First-principles data

compound; space group; theory; result
rhombohedral Al6TeO12; R-3; r2SCAN; "elastic stiffness c13 168.4 GPa; elastic stiffness c33 352.0 GPa; elastic stiffness c44 156.4 GPa; isotropic Poisson ratio (VRH) 0.276; polycrystalline longitudinal sound velocity 9.280 km/s; transverse elastic wave velocity in the polycrystal 5.159 km/s"
tetragonal TaRhZn2; P4mm; PBEsol; "elastic stiffness c13 141.5 GPa; elastic stiffness c33 183.2 GPa; elastic stiffness c44 101.0 GPa; direction-averaged Drude plasma frequency 2.788 eV; ħω_p,ab 2.685 eV; bare c-axis plasma frequency ω_p,c 2.982 eV"
tetragonal ordered Ga0.2Al0.8P; I-4m2; PBEsol; "elastic stiffness c13 65.15 GPa; elastic stiffness c33 128.7 GPa; elastic stiffness c44 60.56 GPa; isotropic Poisson ratio (VRH) 0.270; theoretical Vickers hardness (H_v, empirical model) 7.098 GPa; polycrystalline longitudinal sound velocity 7.426 km/s"
Sr2TiO3F2; P4/nmm; PBEsol; "elastic stiffness c13 74.14 GPa; elastic stiffness c33 111.7 GPa; elastic stiffness c44 36.34 GPa; isotropic Poisson ratio (VRH) 0.312; polycrystalline longitudinal sound velocity 5.734 km/s; transverse elastic wave velocity in the polycrystal 2.995 km/s"